Simulation summary

1. CdInAsTe (space group R3m, no. 160): r2SCAN+rVV10 theoretical density 5.72 g/cm3, signed distance to the hull of all other phases (positive above) 41 meV atom⁻¹, crystal binding energy relative to isolated atoms 2.77 eV per atom
2. Ca2Pd2Bi (space group Fdd2, no. 43), neutral Ca monovacancy (VCa), Ca-rich conditions: r2SCAN formation enthalpy 1.89 eV
3. LaRh3Pb2 (space group P6/mmm, no. 191), neutral Rh monovacancy (VRh), Rh-rich conditions: r2SCAN formation enthalpy 0.45 eV
4. Ag2HgGeS4 (space group Pna2_1, no. 33): HSE06 theoretical direct gap Eg^dir 1.52 eV
5. Sn2Te3 (space group Pnma): r2SCAN formation energy -0.18 eV per atom
6. perovskite CsCaF3: HSE06 theoretical VBM–CBM gap 9.24 eV
7. Nb2C (space group P-3m1), (0001) surface, slab: large: RPBE OH adsorption energy using the revised PBE functional of Hammer, Hansen and Nørskov -1.69 eV
8. Sr15Cu8MgIr8O48 (space group P1, no. 1): PBEsol maximum local magnetic moment 0.88 μB, volume magnetization μ0M 0.00 T, absolute value of the spin polarization at EF 14 %